DFT results

At the r²SCAN on r²SCAN+rVV10 geometries level, 2H-MoS₂ (P63/mmc) with 6.25% of the S atoms replaced by F (2.3×10²¹ cm⁻³) (bulk layered crystal, periodic array of neutral dopants, at the undoped r2SCAN+rVV10 lattice, site symmetry m, no spin-orbit coupling) (remark: not checked against measurements; another form is close in energy, and other methods may prefer it) shows a F character of the CBM of 1.8 % and a conduction-band-edge spin splitting ΔE_c (minority − majority) of -0.017 eV.

According to LAK on r²SCAN+rVV10 geometries, F-substituted 2H-MoTe₂ (P63/mmc, 1% of Te replaced, N_F = 2.6×10²⁰ cm⁻³) (bulk layered crystal, periodic array of neutral dopants, at the undoped r2SCAN+rVV10 lattice, site symmetry m, no spin-orbit coupling) (remark: not checked against measurements; another form is close in energy, and other methods may prefer it) has a F character of the CBM of 0.2 % and a conduction-band-edge spin splitting ΔE_c (minority − majority) of -0.001 eV.